{"compound": "scandium oxyfluoride", "space_group": "Pbca", "method": "r2SCAN", "energy of formation [eV per atom]": -4.05}
{"compound": "Pd2ZnAl2", "space_group": "P-3m1", "method": "r2SCAN", "energy of formation [eV per atom]": -0.67}
{"compound": "TlBaScCl6", "space_group": "P-31c", "method": "r2SCAN+rVV10", "energy of formation [eV per atom]": -2.34}
{"compound": "Cs2SrSn2Se4", "space_group": "C2/m", "method": "r2SCAN+rVV10", "energy of formation [eV per atom]": -1.27}
{"compound": "Y10Ge3Bi3", "space_group": "P-62m", "method": "r2SCAN", "energy of formation [eV per atom]": -0.86}
{"compound": "NaSb(SO4)2", "space_group": "C2/m", "method": "r2SCAN", "energy of formation [eV per atom]": -1.53}
{"compound": "C10H6Cl2N2O2", "space_group": "P2_1/c", "method": "r2SCAN+rVV10", "energy of formation [eV per atom]": -0.17}
{"compound": "Fe2RhCu", "space_group": "I4/mmm", "method": "r2SCAN", "energy of formation [eV per atom]": -0.04}
{"compound": "Rb2Ni3NpS6", "space_group": "Fmmm", "method": "r2SCAN", "energy of formation [eV per atom]": -1.13}
{"compound": "Sc2NiP2", "space_group": "P6_3/mmc", "method": "r2SCAN", "energy of formation [eV per atom]": -1.43}
{"compound": "Mg6In5Sn", "space_group": "Cmmm", "method": "r2SCAN", "energy of formation [eV per atom]": -0.13}
{"compound": "LaCe3Ac4N8", "space_group": "R-3m", "method": "r2SCAN", "energy of formation [eV per atom]": -1.44}
{"compound": "TbIrGe", "space_group": "Pnma", "method": "r2SCAN", "energy of formation [eV per atom]": -1.02}
{"compound": "Sr8Pd2Pt", "space_group": "C2/m", "method": "r2SCAN", "energy of formation [eV per atom]": -0.44}
{"compound": "EuGa2Sb2O7", "space_group": "R32", "method": "r2SCAN", "energy of formation [eV per atom]": -1.99}
{"compound": "Mg3Ni2Ga", "space_group": "Fd-3m", "method": "r2SCAN", "energy of formation [eV per atom]": -0.30}
{"compound": "EuGeF6", "space_group": "Fm-3m", "method": "r2SCAN", "energy of formation [eV per atom]": -3.23}
{"compound": "ferric vanadate", "space_group": "Cmcm", "method": "r2SCAN+U", "energy of formation [eV per atom]": -2.07, "experiment": "FeVO4 (P-1): formation enthalpy = -2.0072 eV/atom (298 K)"}
{"compound": "Ca2CrZrO6", "space_group": "P2_1/c", "method": "r2SCAN+U", "energy of formation [eV per atom]": -3.14}
{"compound": "BaErF5", "space_group": "C2/c", "method": "r2SCAN", "energy of formation [eV per atom]": -4.42}
{"compound": "Pd8Sn2P", "space_group": "C2/m", "method": "r2SCAN", "energy of formation [eV per atom]": -0.49}
{"compound": "MgGe(PO4)2", "space_group": "C2/m", "method": "r2SCAN", "energy of formation [eV per atom]": -2.38}
{"compound": "Sr4ScIn5", "space_group": "P4/mmm", "method": "r2SCAN", "energy of formation [eV per atom]": -0.52}
{"compound": "InBi4", "space_group": "C2/m", "method": "r2SCAN+rVV10", "energy of formation [eV per atom]": 0.09}
{"compound": "C14H20O8", "space_group": "C2", "method": "r2SCAN+rVV10", "energy of formation [eV per atom]": -0.42}
{"compound": "NpRh3Zn2", "space_group": "P-3m1", "method": "r2SCAN", "energy of formation [eV per atom]": -0.58}
{"compound": "Ti6IrP2", "space_group": "P-62m", "method": "r2SCAN", "energy of formation [eV per atom]": -0.95}
{"compound": "Ca3Ag3P", "space_group": "Cmcm", "method": "r2SCAN", "energy of formation [eV per atom]": -0.61}
{"compound": "Na3NpF7", "space_group": "Cm", "method": "r2SCAN", "energy of formation [eV per atom]": -3.45}
{"compound": "Rh5Al2As", "space_group": "Pbam", "method": "r2SCAN", "energy of formation [eV per atom]": -0.73}
{"compound": "Cs3AlTe3", "space_group": "P21/c", "method": "r2SCAN+rVV10", "energy of formation [eV per atom]": -1.18}
{"compound": "antimony oxysulfide", "space_group": "P4/nmm", "method": "r2SCAN+rVV10", "energy of formation [eV per atom]": -0.63}